{"formula": "(100)-oriented LiF surface", "case": "ligand transfer F* + HI → I* + HF, which hands I to a top Li atom (originally bonded to 5 F), 1.18 nm² cell", "xc": "r²SCAN+rVV10", "ΔZPE_ads (before reaction) [eV]": 0.03}
{"formula": "clean Ta(110)", "case": "reaction WCl5 → WCl4* + Cl* (dissociative adsorption), 1.23 nm² cell", "xc": "r²SCAN+rVV10", "zero-point vibrational energy (ZPVE) correction to the adsorption energy of the reactant before it reacts [eV]": 0.02}
{"formula": "β-phase PbF₂(111)", "case": "ligand transfer F* + AlCl(CH3)2 → Cl* + AlF(CH3)2, which hands Cl to a top Pb atom (originally bonded to 7 F), 1.35 nm² cell", "xc": "r²SCAN+rVV10", "ΔZPE_ads (before reaction) [eV]": 0.04}
{"formula": "Si₃N₄ (amorphous, surface F: 4.3 nm⁻², surface NH: 4.3 nm⁻²)", "case": "etch step (*N)3SiF + FNO(g) → (*N)2SiF2 + *N(NO) (FNO breaking the Si-N back bond), at the Si that starts bonded to F at 1.58, N at 1.73, N at 1.77 and N at 1.80 Å, whose 1.77 Å bond breaks, 1.16 nm² cell", "xc": "r²SCAN+rVV10", "remark": "one patch of a glass that a learned potential made; one site of one small amorphous model; the surface is metastable, as it has a lower form", "zero-point vibrational energy (ZPVE) correction to the pre-reaction adsorption energy [eV]": 0.03}
{"formula": "Si(100)-p(2×2) buckled-dimer surface, adsorbate-free", "case": "reaction AlCl3 → AlCl2* + Cl* (dissociative adsorption), 1.18 nm² cell", "xc": "r²SCAN+rVV10", "ΔZPE of adsorption prior to reaction [eV]": 0.04, "ΔZPE of reaction from the separated reactants to the product [eV]": 0.03}
{"formula": "H-terminated Ge(001)-(2×1) except at the reaction site", "case": "reaction Si2Cl6(g) → SiCl3* + SiCl3* (dissociative adsorption) at the two atoms of one dimer (bare Ge and bare Ge), 2.56 nm² cell", "xc": "r²SCAN+rVV10", "zero-point vibrational energy (ZPVE) correction to the adsorption energy of the reactant before it reacts [eV]": 0.01}
{"formula": "clean GaN(101̄0) surface", "case": "reaction Ga(CH3)3(g) → Ga(CH3)2* + CH3* (dissociative adsorption; Ga(CH3)2 goes to the N atom and CH3 to the In atom) at two bonded surface atoms (bare In and bare N), 1.32 nm² cell", "xc": "r²SCAN+rVV10", "zero-point vibrational energy (ZPVE) correction to the adsorption energy of the reactant before it reacts [eV]": 0.05, "ΔZPE of reaction (separated reactants → product) [eV]": 0.07}
{"formula": "hydroxylated monoclinic ZrO₂(1̄11) surface bearing 4.5 bridging OH per nm²", "case": "reaction O-H* + Zr(MeCp)2Me(OMe) → O-Zr(MeCp)2Me* + MeOH (first ligand exchange), 1.33 nm² cell", "xc": "r²SCAN+rVV10", "remark": "includes a rearrangement of the surface", "ΔZPE of adsorption prior to reaction [eV]": 0.03}
{"formula": "bare Cu2O(111)", "case": "reaction WF6 → WF5* + F* (dissociative adsorption), 1.24 nm² cell", "xc": "r²SCAN+rVV10", "remark": "includes a rearrangement of the surface; other bonds change too", "ΔZPE of adsorption prior to reaction [eV]": 0.01}
{"formula": "(101̄0) surface of AlN, otherwise clean", "case": "reaction SiH2Cl2(g) + NH2* → NH(SiH2Cl)* + HCl(g) (exchange with a surface group; the two bonds swap partners) at a surface Al atom, a neighbouring N bears H, 1.23 nm² cell", "xc": "r²SCAN+rVV10", "remark": "the reference surface relaxed to a lower form; the surface rearranged as it relaxed", "ΔZPE of adsorption prior to reaction [eV]": 0.04, "ΔE_ZPE of reaction, separated products minus separated reactants [eV]": -0.14}
{"formula": "bare wurtzite ZnO(10-10)", "case": "reaction SiH3(NiPr2) → SiH3* + NiPr2* (dissociative adsorption), 1.34 nm² cell", "xc": "r²SCAN+rVV10", "zero-point vibrational energy (ZPVE) correction to the adsorption energy of the reactant before it reacts [eV]": 0.01}
{"formula": "non-crystalline Si₂N₂O with functional groups at areal densities of 1.7 nm⁻² (NH₂), 3.4 nm⁻² (OH) and 3.4 nm⁻² (NH)", "case": "etch step (*N)(*O)2SiF + HF(g) → (*N)(*O)SiF2 + *OH (HF breaking the Si-O back bond, with a neighbouring group of the surface as the proton's relay), at the Si that starts bonded to F at 1.59, O at 1.62, O at 1.62 and N at 1.70 Å, whose 1.62 Å bond breaks, 1.18 nm² cell", "xc": "r²SCAN+rVV10", "remark": "one patch of a glass that a learned potential made; one site of one small amorphous model; the surface is metastable, as it has a lower form", "zero-point vibrational energy (ZPVE) correction to the pre-reaction adsorption energy [eV]": 0.06}
{"formula": "amorphous InGaZnO₄ with 6.9 × 10¹⁴ OH groups/cm²", "case": "reaction O-H* + SnCl4 → O-SnCl3* + HCl (first ligand exchange), 1.16 nm² cell", "xc": "r²SCAN+rVV10", "remark": "one patch of a glass that a learned potential made", "ΔZPE of adsorption prior to reaction [eV]": 0.02}
{"formula": "clean MgO(100) surface", "case": "ligand transfer O* + SOF2 → O-SOF* + F*, which hands F to a top Mg atom (originally bonded to 5 O), 1.41 nm² cell", "xc": "r²SCAN+rVV10", "ΔZPE_ads (before reaction) [eV]": 0.04}
{"formula": "(110) surface of GaP, otherwise clean", "case": "reaction PH3(g) + Cl* → PH2* + HCl(g) (exchange with a surface group; the molecule's H atom bonds to the surface group's Cl atom, and the rest of the molecule stays on the surface) at a surface Ga atom, a neighbouring P bears H, 1.25 nm² cell", "xc": "r²SCAN+rVV10", "ΔZPE of adsorption prior to reaction [eV]": 0.09, "ΔE_ZPE of reaction, separated products minus separated reactants [eV]": -0.03}
{"formula": "α-cristobalite SiO2(101) with 4.9 single silanols per nm²", "case": "reaction O-GaEt2* + OH → O-GaEt(OH)* + Et (ligand's substitution by a radical; following O-H* + GaEt3 → O-GaEt2* + C2H6; the grafted Ga is bonded to one O and one OH of the surface), 1.63 nm² cell", "xc": "r²SCAN+rVV10", "remark": "an electron probably moves on adsorption; the surface has already gained unpaired spins", "zero-point vibrational energy (ZPVE) correction to the adsorption energy of the reactant before it reacts [eV]": 0.09}
{"formula": "zinc-blende ZnS(110) surface at a H₂S coverage of one per top Zn, with one third of the H₂S present as SH + H", "case": "reaction S-H* + SiMe3(NMe2) → S-SiMe3* + HNMe2 (first ligand exchange), 1.22 nm² cell", "xc": "r²SCAN+rVV10", "remark": "a more strongly bound state lies off this path; the reference surface relaxed to a lower form", "zero-point vibrational energy (ZPVE) correction to the adsorption energy of the reactant before it reacts [eV]": 0.01}
{"formula": "amorphous Ta2O5 with 4.7 OH per nm²", "case": "etch step HBr(g) → Br (held as an anion, near the surface but with no covalent bond to it) + H (on 1 O) (HBr splitting its H-Br bond, starting over Ta and O), 1.27 nm² cell", "xc": "r²SCAN+rVV10", "remark": "one patch of a glass that a learned potential made; the surface is metastable, as it has a lower form", "zero-point vibrational energy (ZPVE) correction to the pre-reaction adsorption energy [eV]": 0.04, "ΔZPE of reaction, from isolated reactants to product [eV]": 0.13}
{"formula": "fluorinated β-Ga2O3(010), with 11.6 F per nm²", "case": "ligand transfer F* + Htfac → tfac* + HF (tfac = trifluoroacetylacetonate), which hands tfac to a top Ga atom (originally bonded to 3 F and 2 O), 1.37 nm² cell", "xc": "r²SCAN+rVV10", "remark": "the surface is metastable, as it has a lower form", "ΔZPE_ads (before reaction) [eV]": 0.02, "ZPE(separated products) − ZPE(separated reactants) [eV]": -0.10}
{"formula": "clean InP(110) surface", "case": "reaction Si2H6(g) → SiH3* + SiH3* (dissociative adsorption; SiH3 goes to the In atom and SiH3 to the P atom) at two bonded surface atoms (bare In and bare P), 1.47 nm² cell", "xc": "r²SCAN+rVV10", "ΔZPE of adsorption prior to reaction [eV]": 0.02, "ΔZPE of reaction from the separated reactants to the product [eV]": 0.02}